At the r²SCAN level, LaOs2Si2 (space group I4/mmm) shows a V/N of 18.0 Å³ per atom.

At the r2SCAN+rVV10 level, In5Sn6 (space group C2/m) shows a magnetic moment of 0.00 Bohr magnetons per atom.